Calculations on rhombohedral MoZn₃Ga₃ (R3̄m, No. 166) with r2SCAN+SOC yield a calculated electronic band gap of 0.00 eV.

With r2SCAN meta-GGA, we obtain for cubic Ag₃SO₄F (P4̄3m, No. 215) (remark: without LO-TO splitting) an ω_max(Γ) of 1053 cm^-1.